First-principles data

PBEsol on HSE06 geometries predicts that Pd on C's site in C (Fd-3m) (charge +1, spin 1/2, about C3v symmetry, nucleus: C with 3 C at 1.48 to 1.51 Å and 1 Pd at 1.85 Å, 3.11 Å from the atom with the most spin, mean of 3 alike) has an isotropic HFCC for ¹³C of 2.32 MHz, a ¹³C anisotropic hyperfine parameter b (A∥ = a + 2b) of 3.66 MHz and a spin density integrated over the atom's Voronoi cell of 0.031 electrons.
PBEsol on HSE06 geometries gives an Al atom occupying a Si lattice site adjacent to a Mg atom occupying a Si lattice site (AlSi–MgSi) in 4H-silicon carbide (P6₃mc) (4H polytype, charge 0, spin 3/2, on the hexagonal site of Si and the quasi-cubic site of Si, about Cs symmetry, nucleus: C with 2 Si at 1.83 Å, 1 Al at 1.96 Å and 1 Mg at 2.10 Å, with the most spin) an isotropic HFCC for ¹³C of 8.55 MHz, a ¹³C anisotropic hyperfine parameter b (A∥ = a + 2b) of 11.8 MHz and a spin density integrated over the atom's Voronoi cell of 0.446 electrons.